[optB88-vdW//rev-vdW-DF2] acac(ads) → CH3CCHC(CH3)O(ads) + O(ads) on RhAl(110) with mixed Al/Rh termination, acac: acetylacetonate (remark: the same calculation in rev-vdW-DF2 missed its lab check): energy barrier for the surface reaction from the adsorbed initial state = 0.31 eV
[a collision-limit estimate on ωB97M(2)//PBE0-D3(BJ)] the gas-phase reaction CrO3 → CrO2 + O (remark: not checked against measurements; far from the other functionals): common logarithm of an upper bound on the high-pressure-limit rate constant in s⁻¹ at 200 °C = -40.8, common logarithm of an upper bound on the high-pressure-limit rate constant in s⁻¹ at 300 °C = -30.6, common logarithm of an upper bound on the high-pressure-limit rate constant in s⁻¹ at 400 °C = -23.4
[DFT-r2SCAN] amorphous In-Ga-Zn oxide (In:Ga:Zn = 4:2:3), In atom (bonded to 5 O at 2.07 to 2.17 Å), defect-free, quenched sample 3 (remark: such values missed their lab check, which had only other elements; a learned potential made the glass): ¹¹⁵In quadrupole coupling C_Q (eQV_zz/h) = -254 MHz, EFG asymmetry parameter η = 0.56
[HSE06 (partly with r2SCAN force constants) + T-matrix and Boltzmann transport] c-boron nitride, Ni_i defect, charge +2, 2 unpaired electrons, no free-carrier scattering, 1e20 defects/cm³ (remark: the same calculation in r2SCAN missed its lab check on dopants that give free carriers; the defect's scattering is probably a little low; leaves out scattering by the defect's spin or reorientation): lattice thermal conductivity κL at 300 K for a boundary mean free path of 20 nm = 50.1 W/(m·K), lattice thermal conductivity κL at 300 K for a boundary mean free path of 100 nm = 103 W/(m·K), lattice thermal conductivity κL at 300 K for a boundary mean free path of 1000 nm = 159 W/(m·K)
[ωB97X-D3(BJ)] gaseous Zn(OSiMe3)2, name: bis(trimethylsiloxo)zinc: distance between the central Zn atom and a coordinating O atom = 1.756 angstrom, O–Zn–O interatomic angle = 177 °
[DFT-r2SCAN] 3C-silicon carbide [F-43m, no. 216], La_C defect: La site-projected magnetic moment inside the PAW augmentation sphere, defect charge +4 = 0.24 μB, La site-projected magnetic moment inside the PAW augmentation sphere, defect charge +2 = 0.22 μB, La site-projected magnetic moment inside the PAW augmentation sphere, defect charge 0 = 0.07 μB
[DFT-r2SCAN] Hf (hafnium) [P63/mmc, no. 194], (0001) I2 intrinsic stacking fault, under 3% compressive strain along the plane's normal, counting the work against that constant stress (remark: not checked against measurements): fault energy per unit area = 411 mJ/m²
[r2SCAN+rVV10] charge-compensated Gd/Sc co-doped polar orthorhombic HfO2 (Pca2_1) with Gd on 6.25% and Sc on 6.25% of cation sites and vacancies on 3.12% of O sites, stress-free, one quasi-random Hf28Gd2Sc2O62 cell: ρ = 9.884 g/cc, effective IR-active phonon frequency = 302 cm^-1
[r2SCAN-D4//ωB97X-D3(BJ)] gas-phase ion-pair formation e⁻ + AlCl2(OEt) → AlCl(OEt)⁺ + Cl⁻ + e⁻ (remark: not checked against measurements): thermodynamic threshold energy at 0 K = 8.62 eV
[transition-state theory on r2SCAN-D4//PBE0-D3(BJ)] gas-phase reaction Ni(EtCp)2 + H2O → Ni(EtCp)(OH) + EtCpH (remark: not checked against measurements; the saddle lies below the separated products; the barrier from the reactants' complex may be much higher): base-10 logarithm of the per-molecule reaction rate in s⁻¹ at 200 °C and p(co-reactant) = 100 Pa = -6.9, base-10 logarithm of the per-molecule reaction rate in s⁻¹ at 300 °C and p(co-reactant) = 100 Pa = -5.3, base-10 logarithm of the per-molecule reaction rate in s⁻¹ at 400 °C and p(co-reactant) = 100 Pa = -4.2
[r2SCAN+rVV10] bare, unpassivated (100) TiN, N atom (bonded to 2 C) of intact adsorbed 1,2,4-triazole, coverage 0.86 per nm²: shortest N–C bond = 1.32 angstrom, max. N-C bond distance = 1.35 angstrom, height relative to the topmost heavy atom of the surface before adsorption = 4.4 angstrom
[transition-state theory on optB88-vdW//r2SCAN+rVV10 (no better than guessing on published processes)] bare W(110) versus amorphous SiO2 with 4.1 OH per nm², initial uptake of trichloro(cyclopentadienyl)hafnium with no inhibitor, precursor at 10 Pa (remark: r2SCAN+rVV10 missed its lab check on sticking probabilities; first steps on ideal surfaces, not a film's selectivity; one patch of a glass that a learned potential made; the slab has a lower form; this approach missed its lab check on selectivity; uptake on SiO2 may be too low; uptake on W(110) may be too high): decadic logarithm of the uptake rate ratio r(W(110))/r(SiO2) at 150 °C = 0.2, decadic logarithm of the uptake rate ratio r(W(110))/r(SiO2) at 250 °C = 1.0, decadic logarithm of the uptake rate ratio r(W(110))/r(SiO2) at 350 °C = 1.8